Calculated properties

1. the aqueous cleavage of the Ga-O bond of Ga(OH)F(H2O)-OGa(OH)2(H2O) (a cluster model of Ga2O3) by water, 3 further explicit waters, in pure water, hydrolysis: ωB97M-V/C-PCM//B3LYP-D4 (remark: this method missed its lab check; the metal has fewer neighbors than in many solids, so may react far more easily than its film; the metal may hold too few waters; ωB97M-V's barriers on metals are below measured ones; forms with a further bridge, which can be much lower, were left out) Gibbs energy of activation at 25 °C taken as the largest increase from the reactants or any preceding minimum 28.7 kJ mol⁻¹, decadic logarithm of the Eyring–Polanyi rate per bond in s⁻¹ at 25 °C in neat water 7.8
2. aqueous oxidation of the Si-Si bond of SiH(OH)-Si on an edge of a ten-atom cage cut from silicon and capped with H, as on a (100) face (a cluster model of silicon) by peracetic acid, 3 extra explicit H2O, [etchant] = 1 M, multistep oxidation, not the lowest path found: ωB97M-V/SMD//B3LYP-D4 (remark: this method missed its lab check) Gibbs energy of activation at 25 °C taken as the largest increase from the reactants or any preceding minimum 93.8 kJ mol⁻¹
3. aqueous-phase acidic hydrolysis of the silicon–nitrogen bond by H3O⁺ in silicon nitride modeled as the SiF3-NH2 cluster, 3 additional explicit water molecules, 1 M etchant, associative mechanism: r²SCAN-D4/SMD//B3LYP-D4 (remark: this method missed its lab check; probably too high, as the hydronium must stay beside the bond; ωB97M-V's Si-N barriers are far below those from measured etch rates) activation free energy at 25 °C (largest rise from the reactants or any earlier minimum, on or off the pathway) 57.5 kJ mol⁻¹, per-bond log10 TST rate (rate in s⁻¹) for 1 M etchant at T = 25 °C 2.7
4. the aqueous cleavage of the Si-Br bond of Si(SiH3)3-Br (a cluster model of silicon after a halogen's etch) by water (helped by HF), 3 further explicit waters, etchant at 1 mol/L, an alternative to the lowest path found, direct path with no adduct: LC-ωPBE-D3(BJ)/SMD//B3LYP-D4 (remark: this method missed its lab check) Gibbs energy of activation at 25 °C taken as the largest increase from the reactants or any preceding minimum 52.2 kJ mol⁻¹
5. the aqueous cleavage of the Ge-O bond of GeH(GeH3)2-OH (a cluster model of germanium) by HCl, 3 further explicit waters, etchant at 1 mol/L, its parts already together, an alternative to the lowest path found, associative path: PBE0-D3(BJ)/SMD//B3LYP-D4 (remark: this method missed its lab check; rough, as a constrained structure stands in for a saddle) Gibbs energy of activation at 25 °C taken as the largest increase from the reactants or any preceding minimum 35.3 kJ mol⁻¹
6. the aqueous oxidation of the Ge-Si bond of Ge(OH)2F-SiH3 (a cluster model of SiGe) by peracetic acid, 3 further explicit waters, etchant at 1 mol/L, multistep oxidation: r²SCAN-D4/SMD//B3LYP-D4 (remark: this method missed its lab check; a lower path may exist; ωB97M-V's barriers for Ge and SiGe are far above those from measured etch rates) Gibbs energy of activation at 25 °C taken as the largest increase from the reactants or any preceding minimum 64.9 kJ mol⁻¹, per-bond log10 TST rate (rate in s⁻¹) for 1 M etchant at T = 25 °C 1.4
7. Si–Si cleavage through HF-assisted water attack on Si(SiH3)F2-SiH3 (a molecular model of silicon) in aqueous solution, associative alternative to the lowest reaction path identified, at 1 M etchant with 3 more explicit waters: r²SCAN-D4/SMD//B3LYP-D4 (remark: this method missed its lab check) Gibbs energy of activation at 25 °C taken as the largest increase from the reactants or any preceding minimum 94.2 kJ mol⁻¹
8. wet-chemical oxidation of the Si-H bond in a Si(GeH3)(SiH3)2-H cluster representing SiGe by aqueous HO2⁻, alternative to the lowest reaction path found, via single-step oxidation, 3 extra explicit waters, c(etchant) = 1 mol/L: LC-ωPBE-D3(BJ)/SMD//B3LYP-D4 (remark: this method missed its lab check) Gibbs energy of activation at 25 °C taken as the largest increase from the reactants or any preceding minimum 125.6 kJ mol⁻¹